Simulation summary

Ni<sub>7</sub>Rh (space group Fm-3m); GGA-PBEsol; density 9.797 g/cc; mean NN distance 2.488 angstrom; unit-cell parameter a 7.036 angstrom; average Ni-site bond length (12 nearest neighbors) 2.488 angstrom
SiSn (space group P6<sub>3</sub>mc); r2SCAN meta-GGA; density 4.484 g/cc; mean NN distance 2.600 angstrom; unit-cell parameter a 4.237 angstrom; length of lattice vector c 6.992 angstrom; shortest Sn nearest-neighbor distance 2.600 angstrom
W<sub>2</sub>ScNaO<sub>8</sub> (space group P-3m1); HSE06 hybrid DFT; density 4.874 g/cc; mean NN distance 1.864 angstrom; unit-cell parameter a 5.811 angstrom; length of lattice vector c 6.567 angstrom; average Sc-site bond length (6 nearest neighbors) 2.091 angstrom [experiment: W2ScNaO8 (P2/c): density = 6.34 g/cm³ (single crystal)]
Hf3Co2Ag3 (space group P-62m); r2SCAN meta-GGA; density 12.03 g/cc; mean NN distance 2.681 angstrom; unit-cell parameter a 7.084 angstrom; length of lattice vector c 3.103 angstrom; average Ag-site bond length (12 nearest neighbors) 2.950 angstrom
Ti<sub>2</sub>PbCaO<sub>6</sub> (space group Amm2); r2SCAN meta-GGA; density 6.043 g/cc; mean NN distance 1.990 angstrom; unit-cell parameter a 7.770 angstrom; lattice constant b 5.529 angstrom; length of lattice vector c 5.617 angstrom; average Ca-site bond length (12 nearest neighbors) 2.748 angstrom
KYbS2 (space group P63/mmc); HSE06 hybrid DFT; density 4.612 g/cc; mean NN distance 2.826 angstrom; unit-cell parameter a 3.953 angstrom; length of lattice vector c 14.70 angstrom; average K-site bond length (6 nearest neighbors) 3.184 angstrom
OsO4 (space group I-42m); HSE06+D3; density 4.769 g/cc; mean NN distance 1.701 angstrom; unit-cell parameter a 4.673 angstrom; length of lattice vector c 8.108 angstrom; average Os-site bond length (4 nearest neighbors) 1.701 angstrom [experiment: OsO4 (monoclinic, C2/c): density = 4.906 g/cm³ (295 K)]
molybdenum antimonide (space group Im-3m), +1% uniaxial strain along [001]; r2SCAN meta-GGA; density 8.478 g/cc; mean NN distance 2.813 angstrom; shortest bond length from Mo to its first coordination sphere 2.799 angstrom; maximum first-shell bond length around molybdenum 3.089 angstrom; ⟨ε<sub>⊥</sub>⟩ -0.332 %
A15 InNb<sub>3</sub>, +1.5% uniaxial strain along [110]; r2SCAN meta-GGA; density 8.753 g/cc; mean NN distance 2.728 angstrom; shortest bond length from In to its first coordination sphere 2.950 angstrom; maximum first-shell bond length around indium 2.982 angstrom; ⟨ε<sub>⊥</sub>⟩ -0.796 %
Cu2GaTiS4 (space group I-4); r2SCAN meta-GGA; density 4.055 g/cc; mean NN distance 2.304 angstrom; unit-cell parameter a 5.283 angstrom; length of lattice vector c 10.94 angstrom; average Ti-site bond length (4 nearest neighbors) 2.364 angstrom
TiWSi<sub>2</sub>C<sub>4</sub> (space group P3m1), P3m1 order with 10% unlike pairs; r2SCAN meta-GGA; density 5.991 g/cc; mean NN distance 1.932 angstrom; unit-cell parameter a 3.147 angstrom; length of lattice vector c 21.71 angstrom
PbSnTe2 (space group C2/m); r2SCAN meta-GGA; density 7.177 g/cc; mean NN distance 3.209 angstrom
InMn<sub>4</sub>Ti (space group F-43m); r2SCAN meta-GGA (remark: doubtful); density 6.319 g/cc; mean NN distance 2.735 angstrom; unit-cell parameter a 7.380 angstrom; average Mn-site bond length (6 nearest neighbors) 2.609 angstrom
Ta<sub>2</sub>NaRbO<sub>6</sub> (space group Amm2); GGA-PBEsol; density 7.415 g/cc; unit-cell parameter a 7.970 angstrom; lattice constant b 5.641 angstrom; length of lattice vector c 5.641 angstrom; average Rb-site bond length (12 nearest neighbors) 2.853 angstrom
Zn<sub>2</sub>Hg<sub>2</sub>MgTe<sub>5</sub> (space group R3m), R3m order with 36% unlike pairs; r2SCAN meta-GGA; density 6.136 g/cc; mean NN distance 2.721 angstrom; unit-cell parameter a 4.504 angstrom; length of lattice vector c 110.4 angstrom
Rb2PbS2 (space group Ibam); HSE06 hybrid DFT; density 3.988 g/cc; mean NN distance 3.032 angstrom; unit-cell parameter a 7.887 angstrom; lattice constant b 13.10 angstrom; length of lattice vector c 7.127 angstrom; average S-site bond length (2 nearest neighbors) 2.858 angstrom
Sn<sub>2</sub>Au<sub>3</sub>Co<sub>3</sub> (space group Pm); GGA-PBEsol; density 13.40 g/cc; mean NN distance 2.608 angstrom; unit-cell parameter a 5.331 angstrom; lattice constant b 4.256 angstrom; length of lattice vector c 5.491 angstrom; angle β between the conventional lattice vectors a and c 91.36 °
SiZr<sub>3</sub>SnO<sub>10</sub> (space group R3m); r2SCAN meta-GGA; density 6.190 g/cc; mean NN distance 2.067 angstrom; unit-cell parameter a 3.594 angstrom; length of lattice vector c 41.76 angstrom; average Si-site bond length (8 nearest neighbors) 2.027 angstrom
CuEuAs (space group P4/nmm); GGA-PBEsol; density 8.259 g/cc; mean NN distance 2.701 angstrom; unit-cell parameter a 4.149 angstrom; length of lattice vector c 6.783 angstrom; shortest Cu nearest-neighbor distance 2.546 angstrom
LuNiP2 (space group P4/nmm); r2SCAN meta-GGA; density 7.899 g/cc; mean NN distance 2.475 angstrom; unit-cell parameter a 3.682 angstrom; length of lattice vector c 9.169 angstrom; average Ni-site bond length (8 nearest neighbors) 2.423 angstrom
Ga2TeS (space group P-6m2), P3m1 order with 0% unlike pairs; HSE06+D3; density 4.728 g/cc; mean NN distance 2.464 angstrom; unit-cell parameter a 3.839 angstrom; length of lattice vector c 32.93 angstrom
Au<sub>2</sub>Ta (space group Cmmm); r2SCAN meta-GGA; density 18.07 g/cc; mean NN distance 2.856 angstrom; unit-cell parameter a 4.066 angstrom; lattice constant b 12.53 angstrom; length of lattice vector c 4.148 angstrom; average Au-site bond length (12 nearest neighbors) 2.928 angstrom
Zn<sub>2</sub>NiCoSc<sub>2</sub> (space group C2/m); r2SCAN meta-GGA; density 6.348 g/cc; mean NN distance 2.601 angstrom
V3Pt4 (space group I4/mmm); r2SCAN meta-GGA; density 15.13 g/cc; mean NN distance 2.600 angstrom; unit-cell parameter a 3.226 angstrom; length of lattice vector c 19.67 angstrom; mean radius of the first coordination shell around the vanadium site 2.807 angstrom
Nb4VC4 (space group I4/m); r2SCAN meta-GGA; density 7.289 g/cc; mean NN distance 2.092 angstrom; unit-cell parameter a 6.915 angstrom; length of lattice vector c 4.484 angstrom; average V-site bond length (4 nearest neighbors) 2.118 angstrom
HgCd<sub>5</sub>Se<sub>4</sub>Te<sub>2</sub> (space group P3m1); GGA-PBEsol; density 6.089 g/cc; mean NN distance 2.681 angstrom; unit-cell parameter a 4.406 angstrom; length of lattice vector c 21.64 angstrom; average Hg-site bond length (4 nearest neighbors) 2.675 angstrom
Fe6Co5Ni (space group Immm); GGA-PBEsol; density 8.674 g/cc; mean NN distance 2.417 angstrom; unit-cell parameter a 3.954 angstrom; lattice constant b 5.616 angstrom; length of lattice vector c 11.87 angstrom; average Co-site bond length (12 nearest neighbors) 2.548 angstrom
LaAs2 (space group Cmmm); GGA-PBEsol; density 6.788 g/cc; mean NN distance 2.850 angstrom; unit-cell parameter a 4.184 angstrom; lattice constant b 16.11 angstrom; length of lattice vector c 4.193 angstrom; mean radius of the first coordination shell around the arsenic site 3.199 angstrom [experiment: LaAs2 (high-temperature LaAs2 type (above 750 C), C2/c): density = 6.389 g/cm³ (B2/b setting, gamma = 135.16 deg, X-ray diffraction)]
face-centered cubic Rn; HSE06+D3; density 4.774 g/cc
Mn<sub>2</sub>PbF<sub>6</sub> (space group P-31m); r2SCAN meta-GGA; density 5.148 g/cc; mean NN distance 2.155 angstrom; unit-cell parameter a 5.574 angstrom; length of lattice vector c 5.166 angstrom; average Mn-site bond length (6 nearest neighbors) 2.114 angstrom
Sn<sub>4</sub>CaSrO<sub>10</sub> (space group P1); r2SCAN meta-GGA; density 5.842 g/cc; mean NN distance 2.060 angstrom; unit-cell parameter a 5.432 angstrom; lattice constant b 6.177 angstrom; length of lattice vector c 7.491 angstrom; mean radius of the first coordination shell around the tin site 2.047 angstrom
WSe2F2 (space group Cmcm); r2SCAN+rVV10; density 5.549 g/cc; length of lattice vector c 7.812 angstrom; mean radius of the first coordination shell around the selenium site 2.243 angstrom